hafnon (hafnium silicate), S-for-O substitution
functional: r2SCAN with HSE06 band edges
remark: an unsure finite-size correction
ZPL energy for electron capture by the +4 charge state: 5.50 eV
relaxation energy E_rel (electron capture, initial charge +4): 2.83 eV
⟨ħω⟩ (e⁻ capture, initial q = +4): 52 meV
lower bound on the HR factor for electron capture at charge +4: 54.4
classical activation energy for non-radiative electron capture by a centre of charge +4: 0.63 eV
emission bandwidth at 300 K for electron capture by a center of charge +4: 1.03 eV

InAl7N8 (Cm), Gd-for-In substitution, ordered alloy
functional: r2SCAN with HSE06 band edges + a polaron self-interaction correction
ZPL energy for electron capture by the +1 charge state: 3.86 eV
relaxation energy E_rel (electron capture, initial charge +1): 0.65 eV
⟨ħω⟩ (e⁻ capture, initial q = +1): 69 meV
lower bound on the HR factor for electron capture at charge +1: 9.4
classical activation energy for non-radiative electron capture by a centre of charge +1: 3.98 eV
emission bandwidth at 300 K for electron capture by a center of charge +1: 0.53 eV

AlAs (aluminum arsenide), Na-for-Al substitution
functional: HSE06
ZPL energy for electron capture by the -1 charge state: 1.11 eV
relaxation energy E_rel (electron capture, initial charge -1): 0.28 eV
⟨ħω⟩ (e⁻ capture, initial q = -1): 33 meV
lower bound on the HR factor for electron capture at charge -1: 8.4
classical activation energy for non-radiative electron capture by a centre of charge -1: 0.62 eV
emission maximum assuming radiative electron capture by a center of charge -1: 0.83 eV

Si (silicon), substitutional K
functional: r2SCAN with HSE06 band edges
ZPL energy for electron capture by the +1 charge state: 0.57 eV
relaxation energy E_rel (electron capture, initial charge +1): 0.13 eV
⟨ħω⟩ (e⁻ capture, initial q = +1): 28 meV
classical activation energy for non-radiative electron capture by a centre of charge +1: 0.40 eV
emission bandwidth at 300 K for electron capture by a center of charge +1: 0.20 eV

β-silicon nitride, Hf-for-Si substitution
functional: DD-RSH-CAM
zero-phonon transition energy for hole capture by the q = -1 defect: 5.42 eV
Franck–Condon shift for hole capture at charge -1: 1.07 eV
mean phonon energy ħω for hole capture at q = -1: 91 meV
S (Huang–Rhys, lower bound) for h⁺ capture at q = -1: 11.7
classical barrier ΔEb for non-radiative hole capture in the -1 charge state: 4.44 eV
peak photon energy emitted if hole capture by the -1 charge state is radiative: 4.35 eV

YAG garnet, B-for-Y substitution
functional: r2SCAN with HSE06 band edges + a polaron self-interaction correction
ZPL energy for electron capture by the +1 charge state: 4.62 eV
relaxation energy E_rel (electron capture, initial charge +1): 1.27 eV
⟨ħω⟩ (e⁻ capture, initial q = +1): 71 meV
lower bound on the HR factor for electron capture at charge +1: 18.0
classical activation energy for non-radiative electron capture by a centre of charge +1: 2.21 eV
emission bandwidth at 300 K for electron capture by a center of charge +1: 0.75 eV

3R-molybdenum disulfide, interstitial Ru atom
functional: DD-RSH-CAM
remark: a lower state may be missing; a charge may not be stable; this method missed its lab check on levels
ZPL energy for electron capture by the +1 charge state: 0.75 eV
relaxation energy E_rel (electron capture, initial charge +1): 0.09 eV
⟨ħω⟩ (e⁻ capture, initial q = +1): 23 meV
lower bound on the HR factor for electron capture at charge +1: 3.7
classical activation energy for non-radiative electron capture by a centre of charge +1: 1.28 eV
emission maximum assuming radiative electron capture by a center of charge +1: 0.66 eV

wurtzite BeO (P63mc), As on Be's site
functional: r2SCAN with HSE06 band edges
zero-phonon transition energy for hole capture by the q = 0 defect: 5.31 eV
Franck–Condon shift for hole capture at charge 0: 1.62 eV
mean phonon energy ħω for hole capture at q = 0: 78 meV
S (Huang–Rhys, lower bound) for h⁺ capture at q = 0: 20.7
classical barrier ΔEb for non-radiative hole capture in the 0 charge state: 2.11 eV
full width at half maximum of the emission band at 300 K for hole capture at charge 0: 0.88 eV

ferroelectric LiNbO3 (R3c), interstitial Mg
functional: r2SCAN with HSE06 band edges + a polaron self-interaction correction
remark: a lower state may be missing; the guest may have taken a host atom's site
zero-phonon transition energy for hole capture by the q = +1 defect: 4.41 eV
Franck–Condon shift for hole capture at charge +1: 0.59 eV
mean phonon energy ħω for hole capture at q = +1: 81 meV
S (Huang–Rhys, lower bound) for h⁺ capture at q = +1: 7.3
classical barrier ΔEb for non-radiative hole capture in the +1 charge state: 6.14 eV
full width at half maximum of the emission band at 300 K for hole capture at charge +1: 0.54 eV

monoclinic zirconia (P2_1/c), interstitial W atom
functional: r2SCAN with HSE06 band edges
remark: a lower state may be missing; an unsure finite-size correction
ZPL energy for electron capture by the +4 charge state: 2.83 eV
relaxation energy E_rel (electron capture, initial charge +4): 1.12 eV
⟨ħω⟩ (e⁻ capture, initial q = +4): 66 meV
classical activation energy for non-radiative electron capture by a centre of charge +4: 0.65 eV
emission bandwidth at 300 K for electron capture by a center of charge +4: 0.69 eV

baddeleyite-type hafnium oxide, H-for-O substitution, at the 4e position, surrounded by 3 hafnium and 1 oxygen atoms averaging 2.19 Å away
functional: HSE06
remark: a charge may not be stable; this method missed its lab check on levels
zero-phonon transition energy for hole capture by the q = 0 defect: 5.26 eV
Franck–Condon shift for hole capture at charge 0: 1.02 eV
mean phonon energy ħω for hole capture at q = 0: 66 meV
S (Huang–Rhys, lower bound) for h⁺ capture at q = 0: 15.6
classical barrier ΔEb for non-radiative hole capture in the 0 charge state: 4.40 eV
peak photon energy emitted if hole capture by the 0 charge state is radiative: 4.24 eV

sinoite (disilicon dinitride oxide), Cl-for-N substitution
functional: r2SCAN with HSE06 band edges
ZPL energy for electron capture by the +2 charge state: 3.42 eV
relaxation energy E_rel (electron capture, initial charge +2): 2.31 eV
⟨ħω⟩ (e⁻ capture, initial q = +2): 31 meV
lower bound on the HR factor for electron capture at charge +2: 75.2
classical activation energy for non-radiative electron capture by a centre of charge +2: 0.13 eV
emission bandwidth at 300 K for electron capture by a center of charge +2: 0.86 eV

B-Ta2O5 (C2/c), In on Ta's site
functional: DD-RSH-CAM
ZPL energy for electron capture by the -1 charge state: 3.48 eV
relaxation energy E_rel (electron capture, initial charge -1): 1.85 eV
⟨ħω⟩ (e⁻ capture, initial q = -1): 50 meV
lower bound on the HR factor for electron capture at charge -1: 36.9
classical activation energy for non-radiative electron capture by a centre of charge -1: 0.36 eV
emission maximum assuming radiative electron capture by a center of charge -1: 1.63 eV

2H-MoSe2 (P63/mmc), Sn on Se's site
functional: r2SCAN+rVV10 with HSE06 band edges
ZPL energy for electron capture by the 0 charge state: 0.75 eV
relaxation energy E_rel (electron capture, initial charge 0): 0.09 eV
⟨ħω⟩ (e⁻ capture, initial q = 0): 22 meV
lower bound on the HR factor for electron capture at charge 0: 4.1
classical activation energy for non-radiative electron capture by a centre of charge 0: 1.20 eV
emission bandwidth at 300 K for electron capture by a center of charge 0: 0.17 eV

hexagonal boron nitride, interstitial Ru atom
functional: r2SCAN+rVV10 with HSE06 band edges
remark: a lower state may be missing
ZPL energy for electron capture by the +1 charge state: 2.82 eV
relaxation energy E_rel (electron capture, initial charge +1): 0.73 eV
⟨ħω⟩ (e⁻ capture, initial q = +1): 91 meV
lower bound on the HR factor for electron capture at charge +1: 8.0
classical activation energy for non-radiative electron capture by a centre of charge +1: 1.49 eV
emission bandwidth at 300 K for electron capture by a center of charge +1: 0.63 eV

Si2CN4 (silicon carbodiimide nitride) (Aea2), O-for-N substitution, substitutional site 8b, coordination number 1 with C ligands, mean bond length at the site 1.21 Å
functional: HSE06
remark: this method missed its lab check on levels
ZPL energy for electron capture by the +1 charge state: 2.93 eV
relaxation energy E_rel (electron capture, initial charge +1): 2.64 eV
⟨ħω⟩ (e⁻ capture, initial q = +1): 44 meV
lower bound on the HR factor for electron capture at charge +1: 59.8
classical activation energy for non-radiative electron capture by a centre of charge +1: 0.01 eV